We ran HSE06 on a neutral Y vacancy (next to 4 Pt and 12 Zn) in Y3Pt2Zn9 [C2/m] (28-atom cell, from the pure elements) (remark: doubtful: it includes the strain energy of another functional's geometry) and found that its ΔE<sub>f</sub> is 2.9 eV.